First-principles data

CoFeNa2F6 in #12, neutral Na-site vacancy, simulation box of 30 atoms; LDA; mean outward relaxation of the nearest neighbours around the defect: 0.110 Å; maximum change in position of a host atom: 0.208 Å